We ran PBEsol on monoclinic BiSb3S6 [P21/m] and found that its heat of formation is -0.31 eV per atom.
When tetragonal In4Hf3 [P4/mbm] is calculated with PBEsol, the heat of formation is -0.09 eV per atom.
When tetragonal Al5NiRh2Ru2 [P4mm] is calculated with PBEsol, the heat of formation is -0.85 eV per atom.
When orthorhombic W3SiO8 [Immm] is calculated with WC (remark: doubtful: it includes the strain energy of another functional's geometry), the heat of formation is -2.21 eV per atom.
We ran HSE06 on Ti7Cr6 [R-3m] (remark: doubtful: it includes the strain energy of another functional's geometry) and found that its heat of formation is 0.56 eV per atom.
We ran MACE-MPA-0 (machine-learned potential) on monoclinic Pt3Rh4Fe2 [C2/m] (remark: not the ground state) and found that its heat of formation is -0.09 eV per atom.
We ran mBEEF on CaLa3In8 [R3m] (remark: doubtful: it includes the strain energy of another functional's geometry) and found that its heat of formation is -0.57 eV per atom.
We ran vdW-DF3-opt2 on Hf3Te2 [I4/mmm] and found that its heat of formation is -0.60 eV per atom.
We ran rSCAN on rhombohedral ZnK3RbP2 [R3m] (remark: doubtful: it includes the strain energy of another functional's geometry) and found that its heat of formation is -0.49 eV per atom.
When monoclinic Sn2Ni4Sr4Si5Ge [Cm] is calculated with r2SCAN, the heat of formation is -0.50 eV per atom.
We ran PET-OMat-S (machine-learned potential) on RhCoP [P4/nmm] and found that its heat of formation is -0.65 eV per atom.
We ran PBEsol on cubic MoSrF6 [Fm-3m] and found that its heat of formation is -3.00 eV per atom.